Computed values

[DFT-r2SCAN] BaGe2Ir (Cmcm): plasma energy ħω_p = 3.81 eV, r.m.s. Fermi speed = 4.96 ×10⁵ m/s, resistivity–mean free path product (ρλ) = 17.6 ×10⁻¹⁶ Ω m², minimum plasma frequency = 2.17 eV, highest plasma frequency ωp in any direction = 5.23 eV, resistivity scaling figure of merit ρλ for the best axis = 9.41 ×10⁻¹⁶ Ω m²
[DFT-r2SCAN] Fe5Mg (F-43m): plasma energy ħω_p = 4.86 eV, r.m.s. Fermi speed = 2.72 ×10⁵ m/s, resistivity–mean free path product (ρλ) = 9.68 ×10⁻¹⁶ Ω m², spin polarisation of the current = 71 %
[DFT-r2SCAN] AuNb2Zn (P2_1/m): plasma energy ħω_p = 3.24 eV, r.m.s. Fermi speed = 2.80 ×10⁵ m/s, resistivity–mean free path product (ρλ) = 15.0 ×10⁻¹⁶ Ω m², minimum plasma frequency = 3.10 eV, highest plasma frequency ωp in any direction = 3.34 eV, resistivity scaling figure of merit ρλ for the best axis = 13.8 ×10⁻¹⁶ Ω m²
[DFT-r2SCAN] Ac3PN5 (I4/mcm): plasma energy ħω_p = 1.85 eV, r.m.s. Fermi speed = 2.61 ×10⁵ m/s, resistivity–mean free path product (ρλ) = 42.7 ×10⁻¹⁶ Ω m², minimum plasma frequency = 1.27 eV, highest plasma frequency ωp in any direction = 2.08 eV, resistivity scaling figure of merit ρλ for the best axis = 36.9 ×10⁻¹⁶ Ω m²
[r2SCAN+rVV10] As4Ba3Pt (Immm): plasma energy ħω_p = 0.95 eV, r.m.s. Fermi speed = 2.21 ×10⁵ m/s, resistivity–mean free path product (ρλ) = 133 ×10⁻¹⁶ Ω m², minimum plasma frequency = 0.36 eV, highest plasma frequency ωp in any direction = 1.38 eV, resistivity scaling figure of merit ρλ for the best axis = 67.2 ×10⁻¹⁶ Ω m²
[DFT-r2SCAN] Nb3SnTi4 (P4/mmm): plasma energy ħω_p = 3.04 eV, r.m.s. Fermi speed = 2.90 ×10⁵ m/s, resistivity–mean free path product (ρλ) = 16.8 ×10⁻¹⁶ Ω m², minimum plasma frequency = 2.50 eV, highest plasma frequency ωp in any direction = 3.27 eV, resistivity scaling figure of merit ρλ for the best axis = 14.6 ×10⁻¹⁶ Ω m²
[DFT-r2SCAN] Pt3Rh2Sc4 (C2/m): plasma energy ħω_p = 3.67 eV, r.m.s. Fermi speed = 4.69 ×10⁵ m/s, resistivity–mean free path product (ρλ) = 18.2 ×10⁻¹⁶ Ω m², minimum plasma frequency = 3.48 eV, highest plasma frequency ωp in any direction = 4.01 eV, resistivity scaling figure of merit ρλ for the best axis = 15.8 ×10⁻¹⁶ Ω m²
[DFT-r2SCAN] MnRh3 (Pm-3m): plasma energy ħω_p = 5.02 eV, r.m.s. Fermi speed = 3.64 ×10⁵ m/s, resistivity–mean free path product (ρλ) = 7.74 ×10⁻¹⁶ Ω m²
[DFT-r2SCAN] Ge2Rh4Tm (Pnma): plasma energy ħω_p = 2.04 eV, r.m.s. Fermi speed = 2.57 ×10⁵ m/s, resistivity–mean free path product (ρλ) = 32.5 ×10⁻¹⁶ Ω m², minimum plasma frequency = 1.50 eV, highest plasma frequency ωp in any direction = 2.75 eV, resistivity scaling figure of merit ρλ for the best axis = 18.4 ×10⁻¹⁶ Ω m²
[r2SCAN+U] Ca2FeIrO6 (C2/m): plasma energy ħω_p = 2.20 eV, r.m.s. Fermi speed = 2.85 ×10⁵ m/s, resistivity–mean free path product (ρλ) = 30.8 ×10⁻¹⁶ Ω m², minimum plasma frequency = 2.10 eV, highest plasma frequency ωp in any direction = 2.31 eV, resistivity scaling figure of merit ρλ for the best axis = 27.9 ×10⁻¹⁶ Ω m²
[DFT-r2SCAN] Ag2GeLaSn (I4mm): plasma energy ħω_p = 4.05 eV, r.m.s. Fermi speed = 7.68 ×10⁵ m/s, resistivity–mean free path product (ρλ) = 23.9 ×10⁻¹⁶ Ω m², minimum plasma frequency = 3.66 eV, highest plasma frequency ωp in any direction = 4.22 eV, resistivity scaling figure of merit ρλ for the best axis = 23.6 ×10⁻¹⁶ Ω m²
[DFT-r2SCAN] CuTaZn2 (P4mm): plasma energy ħω_p = 6.21 eV, r.m.s. Fermi speed = 7.33 ×10⁵ m/s, resistivity–mean free path product (ρλ) = 9.84 ×10⁻¹⁶ Ω m², minimum plasma frequency = 5.15 eV, highest plasma frequency ωp in any direction = 6.68 eV, resistivity scaling figure of merit ρλ for the best axis = 8.50 ×10⁻¹⁶ Ω m²
[DFT-r2SCAN] Ag3ZnAl2 (Pmmn): plasma energy ħω_p = 6.73 eV, r.m.s. Fermi speed = 10.5 ×10⁵ m/s, resistivity–mean free path product (ρλ) = 12.0 ×10⁻¹⁶ Ω m², minimum plasma frequency = 6.36 eV, highest plasma frequency ωp in any direction = 7.10 eV, resistivity scaling figure of merit ρλ for the best axis = 10.7 ×10⁻¹⁶ Ω m²
[DFT-r2SCAN] Co2InSc8 (C2/m): plasma energy ħω_p = 1.56 eV, r.m.s. Fermi speed = 1.67 ×10⁵ m/s, resistivity–mean free path product (ρλ) = 37.0 ×10⁻¹⁶ Ω m², minimum plasma frequency = 1.02 eV, highest plasma frequency ωp in any direction = 2.02 eV, resistivity scaling figure of merit ρλ for the best axis = 23.1 ×10⁻¹⁶ Ω m²
[DFT-r2SCAN] Co3FeSi4 (R3): plasma energy ħω_p = 0.64 eV, r.m.s. Fermi speed = 0.83 ×10⁵ m/s, resistivity–mean free path product (ρλ) = 133 ×10⁻¹⁶ Ω m², minimum plasma frequency = 0.31 eV, highest plasma frequency ωp in any direction = 0.75 eV, resistivity scaling figure of merit ρλ for the best axis = 105 ×10⁻¹⁶ Ω m²
[DFT-r2SCAN] Pd5HgAs (P4/mmm): plasma energy ħω_p = 4.92 eV, r.m.s. Fermi speed = 6.54 ×10⁵ m/s, resistivity–mean free path product (ρλ) = 14.4 ×10⁻¹⁶ Ω m², minimum plasma frequency = 4.83 eV, highest plasma frequency ωp in any direction = 5.10 eV, resistivity scaling figure of merit ρλ for the best axis = 12.4 ×10⁻¹⁶ Ω m²
[DFT-r2SCAN] AuBIr3La (P6/mmm): plasma energy ħω_p = 4.25 eV, r.m.s. Fermi speed = 4.31 ×10⁵ m/s, resistivity–mean free path product (ρλ) = 13.2 ×10⁻¹⁶ Ω m², minimum plasma frequency = 3.49 eV, highest plasma frequency ωp in any direction = 5.47 eV, resistivity scaling figure of merit ρλ for the best axis = 8.72 ×10⁻¹⁶ Ω m²
[DFT-r2SCAN] AlGa6Pd (C2/m): plasma energy ħω_p = 6.06 eV, r.m.s. Fermi speed = 9.06 ×10⁵ m/s, resistivity–mean free path product (ρλ) = 13.0 ×10⁻¹⁶ Ω m², minimum plasma frequency = 5.05 eV, highest plasma frequency ωp in any direction = 7.56 eV, resistivity scaling figure of merit ρλ for the best axis = 9.51 ×10⁻¹⁶ Ω m²
[DFT-r2SCAN] orthorhombic Er5Si4: plasma energy ħω_p = 1.72 eV, r.m.s. Fermi speed = 1.94 ×10⁵ m/s, resistivity–mean free path product (ρλ) = 35.2 ×10⁻¹⁶ Ω m², minimum plasma frequency = 1.31 eV, highest plasma frequency ωp in any direction = 1.91 eV, resistivity scaling figure of merit ρλ for the best axis = 29.8 ×10⁻¹⁶ Ω m²
[DFT-r2SCAN] AgPd (C2/m): plasma energy ħω_p = 5.49 eV, r.m.s. Fermi speed = 7.52 ×10⁵ m/s, resistivity–mean free path product (ρλ) = 13.3 ×10⁻¹⁶ Ω m², minimum plasma frequency = 4.78 eV, highest plasma frequency ωp in any direction = 6.00 eV, resistivity scaling figure of merit ρλ for the best axis = 10.8 ×10⁻¹⁶ Ω m²
[DFT-r2SCAN] AlC2Cr4P (P-6m2): plasma energy ħω_p = 1.60 eV, r.m.s. Fermi speed = 1.49 ×10⁵ m/s, resistivity–mean free path product (ρλ) = 30.8 ×10⁻¹⁶ Ω m², minimum plasma frequency = 1.32 eV, highest plasma frequency ωp in any direction = 1.72 eV, resistivity scaling figure of merit ρλ for the best axis = 27.1 ×10⁻¹⁶ Ω m²
[DFT-r2SCAN] CrMo5Ta6 (Immm): plasma energy ħω_p = 4.68 eV, r.m.s. Fermi speed = 5.11 ×10⁵ m/s, resistivity–mean free path product (ρλ) = 12.3 ×10⁻¹⁶ Ω m², minimum plasma frequency = 4.33 eV, highest plasma frequency ωp in any direction = 5.06 eV, resistivity scaling figure of merit ρλ for the best axis = 10.9 ×10⁻¹⁶ Ω m²
[DFT-r2SCAN] Cu4FePt5 (P4/mmm): plasma energy ħω_p = 5.84 eV, r.m.s. Fermi speed = 5.62 ×10⁵ m/s, resistivity–mean free path product (ρλ) = 8.84 ×10⁻¹⁶ Ω m², minimum plasma frequency = 2.38 eV, highest plasma frequency ωp in any direction = 6.95 eV, resistivity scaling figure of merit ρλ for the best axis = 6.20 ×10⁻¹⁶ Ω m²
[DFT-r2SCAN] LaSc6Zr2 (P-6m2): plasma energy ħω_p = 2.72 eV, r.m.s. Fermi speed = 2.56 ×10⁵ m/s, resistivity–mean free path product (ρλ) = 18.5 ×10⁻¹⁶ Ω m², minimum plasma frequency = 0.96 eV, highest plasma frequency ωp in any direction = 3.26 eV, resistivity scaling figure of merit ρλ for the best axis = 13.1 ×10⁻¹⁶ Ω m²
[DFT-r2SCAN] Au2Ga2SrZn (P-3m1): plasma energy ħω_p = 5.87 eV, r.m.s. Fermi speed = 9.40 ×10⁵ m/s, resistivity–mean free path product (ρλ) = 14.3 ×10⁻¹⁶ Ω m², minimum plasma frequency = 2.09 eV, highest plasma frequency ωp in any direction = 7.03 eV, resistivity scaling figure of merit ρλ for the best axis = 10.2 ×10⁻¹⁶ Ω m²
[DFT-r2SCAN] CaCu2In4 (Pnma): plasma energy ħω_p = 4.20 eV, r.m.s. Fermi speed = 6.67 ×10⁵ m/s, resistivity–mean free path product (ρλ) = 20.5 ×10⁻¹⁶ Ω m², minimum plasma frequency = 2.46 eV, highest plasma frequency ωp in any direction = 5.72 eV, resistivity scaling figure of merit ρλ for the best axis = 11.6 ×10⁻¹⁶ Ω m²
[DFT-r2SCAN] γ-brass Rh2Zn11: plasma energy ħω_p = 4.48 eV, r.m.s. Fermi speed = 6.20 ×10⁵ m/s, resistivity–mean free path product (ρλ) = 15.9 ×10⁻¹⁶ Ω m²
[r2SCAN+rVV10] K2PdVS4 (Fddd): plasma energy ħω_p = 1.06 eV, r.m.s. Fermi speed = 1.27 ×10⁵ m/s, resistivity–mean free path product (ρλ) = 65.4 ×10⁻¹⁶ Ω m², minimum plasma frequency = 0.77 eV, highest plasma frequency ωp in any direction = 1.41 eV, resistivity scaling figure of merit ρλ for the best axis = 35.5 ×10⁻¹⁶ Ω m²
[DFT-r2SCAN] Zr5FeBi2 (Pbam): plasma energy ħω_p = 1.95 eV, r.m.s. Fermi speed = 2.41 ×10⁵ m/s, resistivity–mean free path product (ρλ) = 33.8 ×10⁻¹⁶ Ω m², minimum plasma frequency = 1.85 eV, highest plasma frequency ωp in any direction = 2.08 eV, resistivity scaling figure of merit ρλ for the best axis = 30.8 ×10⁻¹⁶ Ω m²
[DFT-r2SCAN] MnPdCu2 (P4/mmm): plasma energy ħω_p = 5.49 eV, r.m.s. Fermi speed = 8.33 ×10⁵ m/s, resistivity–mean free path product (ρλ) = 14.7 ×10⁻¹⁶ Ω m², minimum plasma frequency = 5.36 eV, highest plasma frequency ωp in any direction = 5.56 eV, resistivity scaling figure of merit ρλ for the best axis = 13.6 ×10⁻¹⁶ Ω m²
[DFT-r2SCAN] Cr4Ir2Rh3 (C2/m): plasma energy ħω_p = 2.99 eV, r.m.s. Fermi speed = 2.36 ×10⁵ m/s, resistivity–mean free path product (ρλ) = 14.6 ×10⁻¹⁶ Ω m², minimum plasma frequency = 2.53 eV, highest plasma frequency ωp in any direction = 3.66 eV, resistivity scaling figure of merit ρλ for the best axis = 10.0 ×10⁻¹⁶ Ω m²
[DFT-r2SCAN] Ag2AuPd9 (P4/mmm): plasma energy ħω_p = 5.87 eV, r.m.s. Fermi speed = 4.41 ×10⁵ m/s, resistivity–mean free path product (ρλ) = 7.99 ×10⁻¹⁶ Ω m², minimum plasma frequency = 5.81 eV, highest plasma frequency ωp in any direction = 5.90 eV, resistivity scaling figure of merit ρλ for the best axis = 7.95 ×10⁻¹⁶ Ω m²